Computed values

With DFT-HSE06, we obtain for Zr$_3$FeCu (space group No. 12) a calculated VBM–CBM gap of 0.00 eV.

Calculations on Y$_2$Co$_3$RhB$_4$C$_2$ (space group No. 21) with DFT-PBEsol yield a calculated VBM–CBM gap of 0.00 eV.

With DFT-HSE06, we obtain for YZn$_2$Ga$_2$ (100) (space group No. 139) (8.1 Å thin film) a calculated VBM–CBM gap of 0.00 eV.

With DFT-HSE06, we obtain for SrAgCu (space group No. 119) a calculated VBM–CBM gap of 0.00 eV.

Calculations on Ta$_2$Ti$_2$Mo$_5$ (space group No. 42) with DFT-PBEsol yield a calculated VBM–CBM gap of 0.00 eV.

With DFT-HSE06, we obtain for ordered AlP$_{0.25}$As$_{0.75}$ (11$\bar{2}$0) (space group No. 156) (7.9 Å thin film) a calculated VBM–CBM gap of 2.45 eV.

Calculations on a (110)-cut slab of Y$_3$Pt$_2$Ni (t$_{film}$ ≈ 12 Å, surface ∥ parent {110}_cubic) with DFT-HSE06 yield a calculated VBM–CBM gap of 0.00 eV.

Calculations on the (110) surface of La3ZnIn2 (space group P4/mmm) (8.0 Å film) with BLYP yield a calculated VBM–CBM gap of 0.00 eV.

With MS1, we obtain for the (11-20) surface of MgHfAs2 (space group R-3m) (5.7 Å film) a calculated VBM–CBM gap of 0.00 eV.

With DFT-PBEsol, we obtain for KSbSSe (space group Cm) a calculated VBM–CBM gap of 0.82 eV.

With DFT-HSE06, we obtain for BaLaNi$_2$As$_2$ (11$\bar{2}$0) (space group No. 164) (4.1 Å thin film) a calculated VBM–CBM gap of 0.00 eV.

Calculations on BaScAuTe$_3$ (110) (space group No. 63) (8.3 Å thin film) with DFT-HSE06 yield a calculated VBM–CBM gap of 1.59 eV.